Calculated properties

| Formula | System | Method | Net Bader charge on the adsorbate [e] | Work function change on adsorption [eV] | Highest harmonic wavenumber of the adsorbate [cm-1] |
|---|---|---|---|---|---|
| atomic H adsorbed on Al/Co-terminated CoAl(110) precovered with 6.6 AlCl per nm² | 0.91 nm² cell | rev-vdW-DF2 | -0.38 | -0.05 | 1226 |